{"compound": "GaZnPt", "space_group": "No. 131", "method": "DFT (r2SCAN)", "magnetic moment [μB per atom]": 0.00}
{"compound": "Al2SrSiO3N2 (121) surface", "space_group": "No. 19", "method": "DFT (r2SCAN)", "remark": "may be polar", "surface energy σ [J m-2]": 1.56}
{"compound": "MgSr11Ba24O36 (011) surface", "space_group": "No. 6", "method": "DFT (r2SCAN)", "surface energy σ [J m-2]": 0.44}
{"compound": "AuLa3O (110) surface", "space_group": "No. 221", "method": "r²SCAN+rVV10", "remark": "perhaps lowered by a distortion", "surface energy σ [J m-2]": 0.88}
{"compound": "Nb3As (211) surface", "space_group": "No. 223", "method": "DFT (r2SCAN)", "surface energy σ [J m-2]": 1.97}
{"compound": "Cu2HgSnTe2Se2", "space_group": "C2", "method": "r²SCAN+rVV10", "mean atomic volume [Å³/atom]": 26.9}
{"compound": "GaNi4Ge", "space_group": "No. 63", "method": "DFT (r2SCAN)", "mean atomic volume [Å³/atom]": 12.0}
{"compound": "Fe3GaSi2", "space_group": "P6/mmm", "method": "DFT (PBEsol)", "mass density [g/cm3]": 6.23, "energy relative to the most stable decomposition products [meV atom⁻¹]": 109, "DOS at the Fermi level [per eV per atom]": 0.53}
{"compound": "RhMgSi", "space_group": "No. 62", "method": "r²SCAN+rVV10", "shear modulus [GPa]": 59, "Young's modulus E [GPa]": 156}
{"compound": "Ag3Pt7 (100) surface", "space_group": "No. 38", "method": "DFT (r2SCAN)", "surface energy σ [J m-2]": 1.67}
{"compound": "SrAg2In2", "space_group": "Pnma", "system": "(001) surface", "method": "DFT (r2SCAN)", "work function φ [eV]": 3.17}
{"compound": "Bi2CaO6", "space_group": "No. 162", "method": "DFT (r2SCAN)", "E_f [eV atom⁻¹]": -1.48}
{"compound": "HfZrSeS5", "space_group": "Pm", "method": "DFT (r2SCAN)", "mass density [g/cm3]": 4.78, "energy relative to the most stable decomposition products [meV atom⁻¹]": 18, "E_coh per atom [eV atom⁻¹]": 5.04}
{"compound": "Ga9Ag2Ca3 (031) surface", "space_group": "No. 59", "method": "DFT (r2SCAN)", "work function φ [eV]": 3.44}
{"compound": "TiScGe (001) surface", "space_group": "No. 139", "method": "DFT (r2SCAN)", "remark": "on (001), C next to Sc, H to Ge and Sc", "dissociative adsorption barrier of gas-phase CH4 (r2SCAN) [eV]": 1.213, "activation barrier E_a for CH4(ads) dissociation calculated with the r2SCAN functional [eV]": 1.36, "r2SCAN transition-state energy for CH4 dissociation [eV]": 1.21}
{"compound": "Al2Si4O12", "space_group": "No. 2", "method": "r²SCAN+rVV10", "mass density [g/cm3]": 2.77, "energy relative to the most stable decomposition products [meV atom⁻¹]": 82, "E_coh per atom [eV atom⁻¹]": 6.29}
{"compound": "Co4Mn3Ge", "space_group": "No. 166", "method": "r²SCAN, from the Fermi surface", "⟨ω_p⟩ [eV]": 2.73}
{"compound": "Si2Se", "space_group": "No. 63", "method": "DFT (r2SCAN)", "mean atomic volume [Å³/atom]": 23.6}
{"compound": "SrSiO3", "space_group": "No. 19", "method": "hybrid DFT (HSE06)", "theoretical band gap [eV]": 6.48}
{"compound": "Ta15Sr8SbO48", "space_group": "No. 1", "method": "r²SCANh", "theoretical SOC-corrected band gap [eV]": 4.70, "mass density [g/cm3]": 7.58, "energy relative to the most stable decomposition products [meV atom⁻¹]": 2}
{"compound": "Mn2LaCa3O8 (100) surface", "space_group": "No. 38", "method": "DFT (r2SCAN)", "surface energy σ [J m-2]": 1.05}
{"compound": "cubic perovskite CdCsF3 (310) surface", "space_group": "No. 221", "method": "DFT (r2SCAN)", "surface energy σ [J m-2]": 0.53}
{"compound": "AlGaZnO4", "space_group": "No. 91", "method": "DFT (r2SCAN)", "E_f [eV atom⁻¹]": -2.45}
{"compound": "La7Ag8ScO16", "space_group": "P-1", "method": "r²SCANh", "theoretical SOC-corrected band gap [eV]": 3.85, "mass density [g/cm3]": 5.96, "energy relative to the most stable decomposition products [meV atom⁻¹]": 27}